Task: estimate the PBEsol (partly with r2SCAN force constants) + T-matrix result for the point defect Ge$_\text{Si}$ in 4H-SiC (4H, hex. Si lattice site, uncharged) (remark: not checked against measurements).
Answer: lowest resonant phonon-scattering frequency (sharp or broad, from the scattering phase shifts) 6.4 THz